Calculated properties

| Formula | Case | Method | Remark | Result |
|---|---|---|---|---|
| bare Mo(110) | N atom (bonded to 2 N, and to Mo of the surface) of intact adsorbed benzotriazole, coverage 0.89 per nm² | r2SCAN+rVV10 | - | shortest bond length N-N 1.41 Å; longest bond length N-N 1.51 Å; bond length N-Mo (to the surface) 2.18 Å; height above the adsorbate-free surface's top heavy atom 2.0 Å |
| β-Si3N4(0001) with 6.0 NH2/nm² and 6.0 NH/nm² | band of the scissor of NH2 bonded to Si (2 modes per cell) at the reacting site before the step N-H* + SiMe3Cl → N-SiMe3* + HCl, A_cell = 1.5 nm² | rev-vdW-DF2 | not checked against measurements | infrared intensity (per cell, field normal to the surface) 57 km/mol |